Simulation summary

Compound  Symmetry  Case  Method  Remark  Result
antipolar orthorhombic (Pbca) Hf0.5Zr0.5O2 with In on 12.5% of the cation sites and compensating vacancies on 3.12% of the O sites  -  stress-free, one quasi-random Hf14Zr14In4O62 cell  HSE06 on r2SCAN+rVV10 geometries  not checked against measurements  theoretical energy band gap (counting any defect levels) 5.20 eV
wurtzite AlN co-doped with Sr (8.33% of cation sites) and Zr (8.33% of cation sites)  -  fully relaxed, single Al40Sr4Zr4N48 SQS  HSE06 hybrid DFT  this method missed its lab check  theoretical energy band gap (counting any defect levels) 3.38 eV
polar orthorhombic (Pca21) Hf0.5Zr0.5O2  -  (001) film at +3% biaxial strain, one quasi-random Hf16Zr16O64 cell  DFT (PBEsol)  not checked against measurements  theoretical energy band gap 4.05 eV
BaTiO3-based perovskite alloy with 1 Y on the Ti sublattice and 1 F on the O sublattice per 8 formula units  -  minimum-energy configuration among those examined, symmetry P1, at zero applied stress  DD-PBE0 on r2SCAN+rVV10 geometries  not checked against measurements  theoretical energy band gap 4.06 eV
rutile TiO2 with 2 Sc for Ti and 2 interstitial Li in 8 formula units  -  lowest arrangement found, stress-free, space group C2  r2SCAN+rVV10  not checked against measurements  theoretical energy band gap 2.88 eV
cerium-doped Pca2_1 HfO2 (12.5% of cation sites) with the dopants filling neighbouring cation planes perpendicular to the polar c axis successively  -  Hf28Ce4O64 cell at its equilibrium lattice parameters  DFT-LDA  not checked against measurements  theoretical energy band gap (counting any defect levels) 2.09 eV
wurtzite GaN with Mg on 2.08% of the cation sites and O on 2.08% of the anion sites  -  cell relaxed to zero stress, single Ga47MgN47O SQS, all units switched together via the layered hexagonal phase  HSE06 on r2SCAN+rVV10 geometries  -  theoretical energy band gap (at the transition state) 2.73 eV
180-degree domain wall lying in (010) in ferroelectric Pca21 ZrO2  -  with the tetragonal pattern reversed and the polar layers in register, which is locally Pbca, strained across the polar axis by -1.5% along a and 0% along b  r2SCAN+rVV10  not checked against measurements  theoretical energy band gap (of a single domain, on the supercell's k-mesh) 4.43 eV; theoretical energy band gap (with the walls, on the supercell's k-mesh) 4.35 eV; valence-band edge shift with respect to the single domain -0.01 eV; change in conduction band minimum from the single-domain value -0.08 eV
Gd-doped polar orthorhombic Hf0.5Zr0.5O2 (Pca2₁) with Gd on 6.25% of cation sites and charge-compensating vacancies on 1.56% of O sites  -  epitaxially strained to the (001) plane of the polar phase at -1% biaxial strain, in its own lowest-energy orientation, single Hf15Zr15Gd2O63 SQS  r2SCAN+rVV10  not checked against measurements; 4f levels left out  theoretical energy band gap (counting any defect levels) 3.79 eV
polar orthorhombic (Pca21) ZrO2 with La on 12.5% of the cation sites and compensating vacancies on 3.12% of the O sites, with the dopants clustered on neighbouring sites  -  stress-free, Zr28La4O62 cell  HSE06 hybrid DFT  not checked against measurements; the polar phase is strongly distorted  theoretical energy band gap (counting any defect levels) 5.14 eV
Sr4Zr3O10  P21/c  -  HSE06 on r2SCAN+rVV10 geometries  the Ruddlesden-Popper cell can't hold tilts that may lower it  theoretical energy band gap 5.36 eV
layered hexagonal (held flat) Al0.67Sc0.33N with Y on 8.33% of the cation sites  -  clamped to the wurtzite phase's (0001) plane at +3% biaxial strain, one quasi-random Al28Sc16Y4N48 cell  HSE06 on r2SCAN+rVV10 geometries  this method missed its lab check  theoretical energy band gap (counting any defect levels) 2.25 eV